First-principles data

When LiSr2La2RuO8 (space group Imm2) is calculated with r²SCAN, the volume is 14 A^3/atom.